DFT results

We ran optB88-vdW on Sb4NI (No. 156) and found that its formation energy from the elements is 0.26 eV atom⁻¹.
We ran rSCAN on a sheet of NiClI (+2.4% biaxial strain in its plane) (remark: doubtful) and found that its E_vac − E_CBM is 4.47 eV.